Calculated properties

r2SCAN+rVV10 gives BeNaP (space group Pnma) a mass density of 2.39 g/cm^3, a ΔE vs. competing phases of 122 meV/atom and a cohesive energy (E_coh) of 3.32 eV atom⁻¹.
HSE06 hybrid DFT predicts that SmCrTeO6 (space group P-31c) has a volume per atom of 13 Å^3/atom.
r2SCAN+U predicts that CrF5NaRb2 (space group P4/mmm) has a total magnetic moment per atom of 0.0 μ_B/atom.
r2SCAN+U predicts that FeO (space group P2) has a calculated band gap E_g of 1.6 eV.
r2SCAN+U gives LuMoF5 (space group P4/m) an enthalpy of formation of -3.4 eV atom⁻¹.
r2SCAN meta-GGA gives Cs2O5SiTi (space group C2/m) a calculated band gap E_g of 4.0 eV.
r2SCAN meta-GGA gives AsCs2O5V (space group Pma2) an enthalpy of formation of -2.1 eV atom⁻¹.
r2SCAN+rVV10 gives B3C2Rh3Y2 (space group P4/nmm) an enthalpy of formation of -0.7 eV atom⁻¹.